First-principles data

compound; symmetry; system; method; ionization energy [eV]
AlFe4GeO8; P213, cubic; (100) surface plane; DFT-r2SCAN; 4.17
K5NaHg3PbSn2; Amm2; (010) surface; r2SCAN+rVV10; 2.10
ScAg8K5F32; P422, tetragonal; (110) surface plane; DFT-r2SCAN; 8.11
BaY2Te4; Pnma; (100) surface; DFT-r2SCAN; 4.55
Cs3Ag3Bi2; C2/m; (100) surface; DFT-r2SCAN; 2.11
NbPO5; C2/c, monoclinic; (10-1) surface plane; DFT-r2SCAN; 8.63